With DFT (r2SCAN), we obtain for sodium cyanamide (C2/m) a net magnetic moment μ of 0.00 μB/atom. With hybrid DFT (HSE06), we obtain for Pb2TeI2 (R-3m) an electron Fermi-surface complexity factor calculated with the HSE06 hybrid functional of 2, a HSE06 electron effective mass along the lightest direction of 0.13 m0, a m_e* (HSE06, heaviest direction) of 3.01 m0, a smallest HSE06 direct gap between the first and second conduction bands near the band edge of 1.22 eV, an assured Fermi surface complexity factor for electrons from HSE06 of 2 and an assured DOS mass m_d* for electrons from HSE06 of 0.32 m0. Calculations on MnRuSn (Pnma) with DFT (r2SCAN) yield a lowest energy among non-FM spin configurations, referenced to FM of -53 meV per magnetic atom. With DFT (r2SCAN), we obtain for K3NaO (Pm-3m) a rigidity modulus of 9 GPa and a Young's modulus E of 22 GPa. Calculations on Mg2RhSb (Fm-3m) with DFT (r2SCAN) yield a theoretical E_g of 0.00 eV. Calculations on the (11-2) surface of MnCrSe2 (C2/m) with DFT (r2SCAN) yield a surface formation energy of 0.52 J/m^2. With DFT (r2SCAN), we obtain for Zn2SiAs3 (Imm2) a ΔE_f of -0.21 eV/atom. With DFT (r2SCAN), we obtain for HgBe4Te4Se (R3m) a net magnetic moment μ of 0.00 μB/atom. With hybrid DFT (HSE06), we obtain for disodium oxide (Fm-3m) (temperature: 300, grain: 20) a largest eigenvalue of the κ_l tensor at 300 K (HSE06 + BTE) of 9.18 W/mK, a κ_L,avg (300 K, isotopically pure, BTE, HSE06) of 9.19 W/mK, a fractional four-phonon scattering rate Γ_4/Γ_tot of heat-carrying phonons at 300 K from the HSE06 Boltzmann transport equation (BTE) of 12.3 %, a Λ_50 at 300 K (phonon BTE, HSE06) of 16.5 nm, a BTE-calculated a-axis lattice thermal conductivity κ_L at T = 300 K at the HSE06 level of 9.18 W/mK and a b-axis lattice thermal conductivity at 300 K (HSE06, phonon BTE) of 9.18 W/mK. Calculations on ZnIn2SnO6 (R3) with DFT (r2SCAN) yield a theoretical direct gap E_g^dir of 1.96 eV. Calculations on CaLaCoN2 (Pnma) with DFT (r2SCAN) yield a V/N of 16.6 A^3/atom. With DFT (r2SCAN), we obtain for Sc4GeS3 (P4/mmm) a phonon-limited resistivity at 300 K along the most conductive direction (r2SCAN) of 36.80 uOhm cm, a maximum-to-minimum directional resistivity ratio from the r²SCAN functional of 1.11, a phonon-limited resistivity at 77 K from the Ziman formula (r2SCAN) of 5.69 uOhm cm, a temperature coefficient of resistivity (TCR) due to electron-phonon scattering at 300 K, calculated with r2SCAN of 0.368 % per K, a Drude relaxation time at 300 K (r2SCAN) of 6.5 fs and a plasma energy ħω_p (r2SCAN) of 4.37 eV. With hybrid DFT (HSE06), we obtain for PbSe4 (P1) a theoretical E_g of 1.22 eV. With DFT (r2SCAN), we obtain for the (310) face of Mg4B6O13 (I-43m) (remark: may be polar) a surface formation energy of 1.68 J/m^2. Calculations on Li4In7AlGe4Sb4 (P2) with r²SCAN+rVV10 yield a bulk modulus B_0 of 49 GPa. Calculations on the (001) face of U2Mo2C3 (C2/m) with DFT-PBEsol yield a surface formation energy of 2.51 J/m^2.